According to r2SCAN, ordered AlAs0.2Sb0.8 [R3m] has an average volume per atom of 28 Å3/atom.

According to HSE06, WYBaNaO6 [F-43m] has a calculated minimum direct band gap of 3.968 eV.

According to PBEsol, Fe2Ni2In [R-3m] has a polycrystalline shear wave velocity of 2.077 km/s and an elastic Debye temperature θD of 300.7 K.

At the HSE06 level, K4OI2 [I4/mmm] shows a calculated band gap of 2.5 eV.

According to HSE06, SrMg5Sb4 (strontium magnesium antimonide) [P-3m1] has a calculated band gap of 0.8 eV.

According to r2SCAN, Mg3AsCl3 [Pm-3m] has an electron band mass of 0.35 m_e.

According to HSE06+D3(BJ), Bi3YSe4F4 [P3m1] has a polycrystalline shear wave velocity of 1.751 km/s and an elastic Debye temperature θD of 212.1 K.

At the vdW-DF3-opt1 level, Sr2Ir2GaSi (strontium iridium gallium silicide) [P4mm] shows an enthalpy of formation of -0.7 eV/atom.

At the PBEsol level, K2AgNbO4 (potassium silver niobium oxide) [I-4] shows an enthalpy of formation of -1.8 eV/atom.

According to WC, SrNi2As2 (strontium nickel arsenide) [P-3m1] has an average DOS within approximately ±0.2 eV of the Fermi level of 0.618 states/eV per atom.

According to TM, V5Al [Cmmm] has an average DOS within approximately ±0.2 eV of the Fermi level of 0.959 states/eV per atom.

According to PBEsol, Li4Sr3SnPbN6 [Cm] (remark: doubtful) has a directionally averaged hole effective mass (harmonic mean) of 0.593 m_e.

According to SG4, Rh2Cu3 intermetallic [R-3m] (biaxially strained by +1.5% in the (0001) plane) has an average DOS within approximately ±0.2 eV of the Fermi level of 0.890 states/eV per atom, an elastic strain energy of 6.857 meV/atom and an average of the two in-plane principal stresses (tension taken as positive) of 5.722 GPa.

According to r2SCAN, ZrNbAl2Ga2 intermetallic [Imm2] has an average volume per atom of 16 Å3/atom.

At the WC level, MgZn2Se3 [Cm] shows an average volume per atom of 24 Å3/atom.

According to SevenNet-0 (machine-learned potential), ZnNiSb2 (zinc nickel antimonide) [P-3m1] has a stiffness matrix element C44 of 6.82 GPa, a Poisson's ratio from the Hill-averaged bulk and shear moduli of 0.429, a longitudinal sound speed in the polycrystalline material of 3.137 km/s, a polycrystalline shear wave velocity of 1.106 km/s and an elastic Debye temperature θD of 137.7 K.